Computed values

* CoNiSi2 (space group P21, monoclinic): PET-OMat-S (machine-learned potential) average volume per atom 11 Å3/atom